RbKCuAuCl2Br4 (space group I-4m2) | MACE-MPA-0+D3(BJ) (machine-learned potential) | energy of mixing from Rb2CuAuCl2Br4 and K2CuAuCl2Br4 in the I4/mmm structure 0.519 meV/atom
K3RbCu2Au2Cl4Br8 (space group P-4m2) | HSE06 (remark: doubtful: the cell and its end members may not have kept one structure) | energy of mixing from Rb2CuAuCl2Br4 and K2CuAuCl2Br4 in the I4/mmm structure 0.070 meV/atom